bare monoclinic HfO2(-111), surface O atom (bonded to 3 Hf, and to Zr of the adsorbate; 0.4 Å below the adsorbate-free surface's top heavy atom) beside intact adsorbed ZrCp(NMe2)3, coverage 0.76 per nm² / r2SCAN on r2SCAN+rVV10 geometries / Bader charge of O (ground state): -1.37 e / Bader charge of O (with the core hole, counting its charge): -0.83 e